DFT results

monoclinic ordered Si$_{0.5}$Ge$_{0.125}$Sn$_{0.375}$ in Cm, monoclinic, (001) biaxial strain, ε$_∥$ = +2.4%, ε$_⊥$ = 0 by DFT-PBE => DOS near E$_F$ (about ±0.2 eV) 0.038 states/eV per atom, strain energy per atom 11.80 meV per atom, average in-plane stress (tensile positive) 2.880 GPa
orthorhombic SrTaNb$_2$O$_6$ in Amm2, orthorhombic by LAK => DOS near E$_F$ (about ±0.2 eV) 0.248 states/eV per atom
rhombohedral HgSnAsBi in R3m, rhombohedral by DFT-r2SCAN => DOS near E$_F$ (about ±0.2 eV) 0.404 states/eV per atom
orthorhombic Ag$_4$Bi in Ccce, orthorhombic by PW91 => DOS near E$_F$ (about ±0.2 eV) 0.325 states/eV per atom